Calculated properties

At the G0W0@r2SCAN level, orthorhombic Au2 Sb1 Sn1 (Pmn2₁) shows a G0W0 quasiparticle lifetime of electrons 2 eV above the Fermi level of 10.5 fs, a G0W0 electron inelastic mean free path at 2 eV of 7.3 nm, a G0W0 electron inelastic mean free path at 5 eV of 1.7 nm, a G0W0 quasiparticle lifetime of holes 2 eV below the Fermi level of 7.7 fs and a hole IMFP at 2 eV (G0W0) of 5.5 nm.

According to G0W0@r2SCAN, Ag4Sn (R-3m) has a G0W0 quasiparticle lifetime of electrons 2 eV above the Fermi level of 13.7 fs, a G0W0 electron inelastic mean free path at 2 eV of 16.5 nm, a G0W0 electron inelastic mean free path at 5 eV of 4.0 nm, a G0W0 quasiparticle lifetime of holes 2 eV below the Fermi level of 11.9 fs and a hole IMFP at 2 eV (G0W0) of 13.2 nm.

At the G0W0@r2SCAN level, orthorhombic Au2 Cd3 (Cmcm) (start: r²SCAN) shows a G0W0 quasiparticle lifetime of electrons 2 eV above the Fermi level of 19.4 fs, a G0W0 electron inelastic mean free path at 2 eV of 21.3 nm, a G0W0 quasiparticle lifetime of holes 2 eV below the Fermi level of 13.8 fs, a hole IMFP at 2 eV (G0W0) of 15.0 nm and a G0W0 electron inelastic mean free path at 5 eV of 5.0 nm.

According to G0W0@r2SCAN, cubic In2 Li1 Pt1 (Fm3̄m) has a G0W0 quasiparticle lifetime of electrons 2 eV above the Fermi level of 17.3 fs, a G0W0 electron inelastic mean free path at 2 eV of 15.6 nm, a G0W0 electron inelastic mean free path at 5 eV of 3.6 nm, a G0W0 quasiparticle lifetime of holes 2 eV below the Fermi level of 10.9 fs and a hole IMFP at 2 eV (G0W0) of 9.0 nm.

At the G0W0@r2SCAN level, tetragonal Hf1 Y1 (P4/nmm) shows a G0W0 quasiparticle lifetime of electrons 2 eV above the Fermi level of 3.0 fs, a G0W0 electron inelastic mean free path at 2 eV of 1.0 nm, a G0W0 electron inelastic mean free path at 5 eV of 0.5 nm, a G0W0 quasiparticle lifetime of holes 2 eV below the Fermi level of 1.9 fs and a hole IMFP at 2 eV (G0W0) of 0.7 nm.

At the G0W0@r2SCAN level, cubic Ag3 Mg1 Y4 (Im3̄m) (start: r²SCAN) shows a G0W0 quasiparticle lifetime of electrons 2 eV above the Fermi level of 3.5 fs, a G0W0 electron inelastic mean free path at 2 eV of 1.3 nm, a G0W0 quasiparticle lifetime of holes 2 eV below the Fermi level of 2.8 fs, a hole IMFP at 2 eV (G0W0) of 1.7 nm and a G0W0 electron inelastic mean free path at 5 eV of 0.3 nm.

At the G0W0@r2SCAN level, hexagonal Al1 B4 Be1 (P6/mmm) shows a G0W0 quasiparticle lifetime of electrons 2 eV above the Fermi level of 16.9 fs, a G0W0 electron inelastic mean free path at 2 eV of 23.1 nm, a G0W0 electron inelastic mean free path at 5 eV of 4.9 nm, a G0W0 quasiparticle lifetime of holes 2 eV below the Fermi level of 13.9 fs and a hole IMFP at 2 eV (G0W0) of 15.6 nm.

According to G0W0@r2SCAN, rhombohedral Mo3 Pd4 (R3̄) (start: r²SCAN) has a G0W0 quasiparticle lifetime of electrons 2 eV above the Fermi level of 5.4 fs, a G0W0 electron inelastic mean free path at 2 eV of 1.0 nm, a G0W0 quasiparticle lifetime of holes 2 eV below the Fermi level of 4.8 fs, a hole IMFP at 2 eV (G0W0) of 0.7 nm and a G0W0 electron inelastic mean free path at 5 eV of 1.1 nm.

At the G0W0@r2SCAN level, SrTaS3 (Pnma) (start: r²SCAN) shows a G0W0 quasiparticle lifetime of electrons 2 eV above the Fermi level of 1.4 fs, a G0W0 electron inelastic mean free path at 2 eV of 0.2 nm, a G0W0 quasiparticle lifetime of holes 2 eV below the Fermi level of 8.9 fs, a hole IMFP at 2 eV (G0W0) of 2.2 nm and a G0W0 electron inelastic mean free path at 5 eV of 0.6 nm.

At the G0W0@r2SCAN level, hexagonal C2 P1 V3 (P6₃/mmc) (start: r²SCAN) shows a G0W0 quasiparticle lifetime of electrons 2 eV above the Fermi level of 2.5 fs, a G0W0 electron inelastic mean free path at 2 eV of 0.5 nm, a G0W0 quasiparticle lifetime of holes 2 eV below the Fermi level of 5.3 fs, a hole IMFP at 2 eV (G0W0) of 2.5 nm and a G0W0 electron inelastic mean free path at 5 eV of 0.4 nm.

According to G0W0@r2SCAN, monoclinic ordered TaGe₀.₂₅Si₁.₇₅ (C2) (start: r²SCAN) has a G0W0 quasiparticle lifetime of electrons 2 eV above the Fermi level of 13.8 fs, a G0W0 electron inelastic mean free path at 2 eV of 7.2 nm, a G0W0 quasiparticle lifetime of holes 2 eV below the Fermi level of 14.7 fs, a hole IMFP at 2 eV (G0W0) of 6.9 nm and a G0W0 electron inelastic mean free path at 5 eV of 1.6 nm.

At the G0W0@r2SCAN level, orthorhombic In1 Te2 Y3 (Immm) shows a G0W0 quasiparticle lifetime of electrons 2 eV above the Fermi level of 7.4 fs, a G0W0 electron inelastic mean free path at 2 eV of 3.0 nm, a G0W0 electron inelastic mean free path at 5 eV of 0.8 nm, a G0W0 quasiparticle lifetime of holes 2 eV below the Fermi level of 2.4 fs and a hole IMFP at 2 eV (G0W0) of 0.6 nm.

At the G0W0@r2SCAN level, CdIn4Sn (Cmmm) (start: r²SCAN) shows a G0W0 quasiparticle lifetime of electrons 2 eV above the Fermi level of 10.6 fs, a G0W0 electron inelastic mean free path at 2 eV of 14.0 nm, a G0W0 quasiparticle lifetime of holes 2 eV below the Fermi level of 10.2 fs, a hole IMFP at 2 eV (G0W0) of 12.0 nm and a G0W0 electron inelastic mean free path at 5 eV of 2.9 nm.

At the G0W0@r2SCAN level, trigonal Ba1 Ca1 Sr4 (P3̄m1) (start: r²SCAN) shows a G0W0 quasiparticle lifetime of electrons 2 eV above the Fermi level of 2.3 fs, a G0W0 electron inelastic mean free path at 2 eV of 0.9 nm, a G0W0 quasiparticle lifetime of holes 2 eV below the Fermi level of 1.3 fs, a hole IMFP at 2 eV (G0W0) of 0.8 nm and a G0W0 electron inelastic mean free path at 5 eV of 0.2 nm.

According to G0W0@r2SCAN, tetragonal Ag4 Pt1 (I4/m) has a G0W0 quasiparticle lifetime of electrons 2 eV above the Fermi level of 11.9 fs, a G0W0 electron inelastic mean free path at 2 eV of 16.2 nm, a G0W0 electron inelastic mean free path at 5 eV of 3.1 nm, a G0W0 quasiparticle lifetime of holes 2 eV below the Fermi level of 6.3 fs and a hole IMFP at 2 eV (G0W0) of 1.2 nm.

At the G0W0@r2SCAN level, Pt2Au4Ga (I4/mmm) shows a G0W0 quasiparticle lifetime of electrons 2 eV above the Fermi level of 18.0 fs, a G0W0 electron inelastic mean free path at 2 eV of 21.1 nm, a G0W0 electron inelastic mean free path at 5 eV of 3.7 nm, a G0W0 quasiparticle lifetime of holes 2 eV below the Fermi level of 13.5 fs and a hole IMFP at 2 eV (G0W0) of 3.5 nm.

According to G0W0@r2SCAN, orthorhombic Pd1 Y1 (Cmcm) has a G0W0 quasiparticle lifetime of electrons 2 eV above the Fermi level of 5.0 fs, a G0W0 electron inelastic mean free path at 2 eV of 1.8 nm, a G0W0 electron inelastic mean free path at 5 eV of 0.5 nm, a G0W0 quasiparticle lifetime of holes 2 eV below the Fermi level of 6.6 fs and a hole IMFP at 2 eV (G0W0) of 2.3 nm.

According to G0W0@r2SCAN, half-Heusler TiNiSb has a G0W0 quasiparticle lifetime of electrons 2 eV above the Fermi level of 1.2 fs, a G0W0 electron inelastic mean free path at 2 eV of 0.6 nm, a G0W0 electron inelastic mean free path at 5 eV of 0.8 nm, a G0W0 quasiparticle lifetime of holes 2 eV below the Fermi level of 8.3 fs and a hole IMFP at 2 eV (G0W0) of 2.0 nm.

At the G0W0@r2SCAN level, trigonal Sb2 Te1 (P3̄m1) shows a G0W0 quasiparticle lifetime of electrons 2 eV above the Fermi level of 12.1 fs, a G0W0 electron inelastic mean free path at 2 eV of 14.5 nm, a G0W0 electron inelastic mean free path at 5 eV of 2.2 nm, a G0W0 quasiparticle lifetime of holes 2 eV below the Fermi level of 7.8 fs and a hole IMFP at 2 eV (G0W0) of 9.2 nm.

At the G0W0@r2SCAN level, cubic Hf3 N4 Sc1 (Pm3̄m) shows a G0W0 quasiparticle lifetime of electrons 2 eV above the Fermi level of 6.9 fs, a G0W0 electron inelastic mean free path at 2 eV of 6.0 nm, a G0W0 electron inelastic mean free path at 5 eV of 1.1 nm, a G0W0 quasiparticle lifetime of holes 2 eV below the Fermi level of 6.9 fs and a hole IMFP at 2 eV (G0W0) of 6.6 nm.

According to G0W0@r2SCAN, B19 WIr has a G0W0 quasiparticle lifetime of electrons 2 eV above the Fermi level of 11.4 fs, a G0W0 electron inelastic mean free path at 2 eV of 4.7 nm, a G0W0 electron inelastic mean free path at 5 eV of 1.6 nm, a G0W0 quasiparticle lifetime of holes 2 eV below the Fermi level of 7.6 fs and a hole IMFP at 2 eV (G0W0) of 2.9 nm.

According to G0W0@r2SCAN, monoclinic Pt5 Te4 (P2₁/c) has a G0W0 quasiparticle lifetime of electrons 2 eV above the Fermi level of 7.5 fs, a G0W0 electron inelastic mean free path at 2 eV of 2.7 nm, a G0W0 electron inelastic mean free path at 5 eV of 1.1 nm, a G0W0 quasiparticle lifetime of holes 2 eV below the Fermi level of 8.8 fs and a hole IMFP at 2 eV (G0W0) of 1.4 nm.

According to G0W0@r2SCAN, trigonal Bi2 Hg1 (P3̄m1) has a G0W0 quasiparticle lifetime of electrons 2 eV above the Fermi level of 10.0 fs, a G0W0 electron inelastic mean free path at 2 eV of 14.2 nm, a G0W0 electron inelastic mean free path at 5 eV of 2.5 nm, a G0W0 quasiparticle lifetime of holes 2 eV below the Fermi level of 8.8 fs and a hole IMFP at 2 eV (G0W0) of 7.4 nm.

At the G0W0@r2SCAN level, mitrofanovite Pt₃Te₄ (R3̄m) shows a G0W0 quasiparticle lifetime of electrons 2 eV above the Fermi level of 7.2 fs, a G0W0 electron inelastic mean free path at 2 eV of 4.2 nm, a G0W0 electron inelastic mean free path at 5 eV of 1.3 nm, a G0W0 quasiparticle lifetime of holes 2 eV below the Fermi level of 11.7 fs and a hole IMFP at 2 eV (G0W0) of 3.8 nm.